Simulation summary

[r2SCAN-D4//ωB97X-D3(BJ)] reaction InOBr(g) + e⁻ → InO⁺(g, loosely bound complex) + Br⁻(g) + e⁻ (remark: not checked against measurements): thermodynamic threshold energy at 0 K = 8.69 eV
[r2SCAN meta-GGA] low-density a-InGaZnO4 (ρ = 5.24 g/cm³), O atom (bonded to 2 In and 2 Ga; to 1 In and 2 Ga without the defect; 3.04 Å from the defect) at an O vacancy holding two H (charge +2; as one H on metal and a hydroxyl; the missing O was bonded to 2 Ga and 2 Zn; nearest metals Ga at 1.8 Å, Ga at 1.9 Å, Zn at 2.6 Å, Zn at 3.4 Å and Zn at 3.6 Å) (remark: such values missed their lab check; a learned potential made the glass; includes a lasting rearrangement of the glass): ¹⁷O NMR quadrupolar coupling parameter C_Q = -3.24 MHz, EFG asymmetry parameter η = 0.62
[LAK on r2SCAN geometries] a-GaZnO (Ga:Zn = 1:2), interstitial H (charge 0; with a neutral H atom or a hole on O) (remark: not checked against measurements; a learned potential made the glass; such forms are almost never the stable ones; some sites aren't minima in HSE06; some sites ionize in HSE06): mean overall electron spin resonance rms line width due to In, Ga and H hyperfine structure across 8 sites = 12.4 mT, total In, Ga and H hyperfine broadening of the ESR signal (1σ), lowest of 8 sites = 5.1 mT, rms width of the whole ESR spectrum from In, Ga and H hyperfine splittings (largest of 8 sites) = 18.1 mT, site-to-site scatter (1σ, 8 sites) in the standard deviation of the entire EPR pattern arising from In, Ga and H hyperfine interactions = 4.3 mT
[transition-state theory on ωB97M-V//r2SCAN+rVV10] amorphous HfO2 film surface with an areal OH density of 6.7/nm², dichlorobis(cyclopentadienyl)hafnium adsorbed, at a gas pressure of 10 Pa, in a 1.19 nm² simulation cell (remark: not checked against measurements; one patch of a glass that a learned potential made): base-10 logarithm of the equilibrium fractional coverage of the intact adsorbate at 250 °C, without reactions = -0.3
[r2SCAN+rVV10] polar orthorhombic (Pca21) Hf0.5Zr0.5O2 with Y on 12.5% of the cation sites and compensating vacancies on 3.12% of the O sites, stress-free, one quasi-random Hf14Zr14Y4O62 cell: volumetric mass density = 7.773 g/cc, effective IR-active phonon frequency = 286 1/cm
[r2SCAN+rVV10//rev-vdW-DF2] the reaction AlH3(N(CH3)3)* → AlH2(N(CH3)3)* + H* on Ir(111) precovered with 11.6 F per nm², 1.03 nm² cell (remark: the same calculation in rev-vdW-DF2 missed its lab check on clean surfaces' barriers; it may split as it lands; the saddle has no imaginary mode on a rigid slab): forward barrier Ea,fwd, referenced to the adsorbed reactant = 0.15 eV
[harmonic transition-state theory on RPBE//rev-vdW-DF2] the reaction SiH2Cl2* → SiHCl2* + H* on Si-terminated PtSi(011) (axes b < a < c): log10 of the reverse reaction rate per site in s⁻¹ at unit coverages and 300 °C = -1.1, log10 of the reaction probability per incident gas molecule at 300 °C = -8.3
[r2SCAN meta-GGA] Co solute atom in the Σ9 (114)/[1-10] symmetric tilt GB of face-centred cubic Cu, solute on the Cu site 3.0 Å away from the interface plane, boundary area of 1.08 nm² per solute atom (remark: this method missed its lab check): dopant or impurity segregation energy, bulk Cu substitutional site as zero (negative if trapped) = 0.05 eV
[transition-state theory on optB88-vdW//r2SCAN+rVV10] bare Ru(0001) slab, reaction [S]* + HfCp(NMe2)3 → NMe2* + [S]Hf(C5H5)(NMe2)2* (HfCp(NMe2)3 = (cyclopentadienyl)tris(dimethylamido)hafnium) at a full inhibitor layer of benzenethiol (bound by PhSH → C6H5* + S* + ½ H2; 1.9 per nm²), at a gas pressure of 10 Pa, in a 1.57 nm² simulation cell (remark: not checked against measurements; from a constrained structure, not a true saddle; the product can fall back, so it assumes a further step that takes 1 s; with estimated vibrations): log10 of the net rate per site in s⁻¹ at 150 °C, ignoring competing reactions = -13.9, log10 of the net rate per site in s⁻¹ at 250 °C, ignoring competing reactions = -14.6, log10 of the net rate per site in s⁻¹ at 350 °C, ignoring competing reactions = -15.5
[r2SCAN+rVV10] α-quartz SiO2(0001) surface with 9.7 geminal OH groups per nm², etch step (*O)2SiF2 + PF5(g) → (*O)SiF3 + *OPF4 (PF5 breaking the Si-O back bond), 1.44 nm² surface cell (remark: so low a frequency is only rough): lower bound on the imaginary frequency of the transition state = 101 1/cm
[rev-vdW-DF2 on r2SCAN+rVV10 geometries] one Rh atom on free-standing graphene with a divacancy whose 4 rim atoms are replaced by O (remark: not checked against measurements): energy barrier for passing through the monolayer from the landing site = 1.68 eV, trans-sheet penetration energy barrier measured from the deepest adsorption or binding site = 1.57 eV
[r2SCAN+rVV10] hexagonal boron nitride, platinum interstitial (remark: the spin is unsure; a lower state may be missing): number of unpaired electrons per defect of charge +1 = 1, number of unpaired electrons per defect of charge 0 = 0.0, number of unpaired electrons per defect of charge -2 = 0.0, Pt local moment for q = +1 (PAW sphere) = 0.56 Bohr magnetons
[ωB97X-D3(BJ)] the gas-phase abstraction HfI4 + CH3 → HfI3 + CH3I: q_Hf (Hirshfeld, product 1) = 0.37 e, C–I internuclear separation for the new bond in the second-listed product = 2.12 Å, BO_Mayer(C–I) of the new bond in product 2 = 1.05, Hirshfeld charge on C in the second product = -0.12 e
[RPBE//rev-vdW-DF2] reaction Mo((CH3)3CN)2(N(CH3)2)2(NH)* → Mo((CH3)3CN)2(N(CH3)2)(NH)* + N(CH3)2* on Mo/N-terminated β-Mo2N(001): forward barrier Ea,fwd, referenced to the adsorbed reactant = 0.81 eV
[r2SCAN+rVV10] bare W(110) slab, SiH3(NSi2H6) adsorbed, 1.13 nm² supercell: change in the cell's dipole moment on adsorption (positive if its positive end points outward) = 0.22 e Å, ΔΦ_ads = -0.36 eV, vibrational zero-point term in the adsorption energy = -0.13 eV, ΔS_ads^harm at 250 °C, 1 bar = -256 J/(mol K)
[HSE06-D3(BJ) on r2SCAN+rVV10 geometries] one He atom on free-standing graphene with a six-atom hole (one ring), in the physisorbed state: size of the largest atomic moment that opposes the main one (in its PAW sphere) = 0.58 μB, size of the largest atomic moment (in its PAW sphere) = 0.58 μB
[HSE06 hybrid DFT] alpha-alumina, yttrium substitutional on aluminum, charge +1, spin 1/2, about C1 symmetry, nucleus: O with 3 Al at 1.86 to 1.95 Å and 1 Y at 2.14 Å, 2.25 Å from the atom with the most spin: principal component of A(¹⁷O) with the smallest absolute value = -8.94 MHz, oxygen-17 hyperfine interaction tensor eigenvalue with the middle absolute value = -9.22 MHz, largest-magnitude principal value of the ¹⁷O hyperfine tensor = -110 MHz, A_iso^core(¹⁷O) = 27.9 MHz
[RPBE//rev-vdW-DF2] the reaction CH3CH2CH2CH3* → CH3CH2CH2CH2* + H* on Al-terminated θ-CuAl2(001) (remark: the reactant is unbound in this method, so this means little): forward barrier Ea,fwd, referenced to the adsorbed reactant = 1.65 eV
[r2SCAN meta-GGA] YPdGe in #44, after r2SCAN structural relaxation, unit cell with a < c < b: ρλ along the a axis at constant λ = 14.3 ×10⁻¹⁶ Ω m², resistivity–mean free path product for transport along b, constant-λ approximation = 49.0 ×10⁻¹⁶ Ω m², c-axis ρ₀λ figure of merit in the constant-mean-free-path approximation = 41.3 ×10⁻¹⁶ Ω m², resistivity × mean free path (constant MFP, based on direction-averaged conductivity) = 26.2 ×10⁻¹⁶ Ω m²
[HSE06 on r2SCAN geometries] amorphous In-Ga-Zn oxide (In:Ga:Zn = 1:4:1), O atom (bonded to 3 Ga; 2.83 Å from the defect) at an O vacancy holding one H (charge +1; as H on metal; the missing O was bonded to 3 Ga; nearest metals Ga at 1.8 Å, Ga at 2.0 Å, Ga at 2.1 Å, Ga at 2.8 Å and Ga at 3.4 Å) (remark: such values missed their lab check; a learned potential made the glass): ¹⁷O NMR quadrupolar coupling parameter C_Q = 4.96 MHz
[RPBE//rev-vdW-DF2] the reaction Mo(N(CH3)2)4* → Mo(N(CH3)2)3* + N(CH3)2* on Si-terminated hexagonal MoSi2(10-11) (remark: the saddle has no imaginary mode on a rigid slab; further bonds break past the saddle): TS energy vs. gas-phase reactant = 0.38 eV
[r2SCAN-D4//ωB97X-D3(BJ)] protolytic elimination of HF from GaF3 + HCl to form GaClF2 in the gas phase (remark: the same calculation in ωB97M-V missed its lab check on activation energies; the saddle lies below the separated products): Δ‡H at 298 K (singlet PES, referenced to separated reactants) = -50.6 kJ mol⁻¹
[LAK on r2SCAN geometries] amorphous In-Zn oxide (In:Zn = 1:5), O atom (bonded to 1 In and 3 Zn; 2.47 Å from the defect) at interstitial H (charge +1; as a hydroxyl; nearest metals Zn at 2.4 Å, Zn at 2.5 Å, Zn at 2.5 Å, Zn at 2.6 Å and Zn at 2.7 Å) (remark: such values missed their lab check; a learned potential made the glass; includes a lasting rearrangement of the glass): ¹⁷O NMR quadrupolar coupling parameter C_Q = 1.32 MHz
[rev-vdW-DF2//r2SCAN+rVV10] AlMe2(OiPr) adsorbed on bare monoclinic ZrO2(-111), coverage 0.75 per nm², intact (remark: not checked against measurements; counts from the monomer, though the vapour can be largely dimers): adsorption energy, negative when adsorption is favourable = -2.90 eV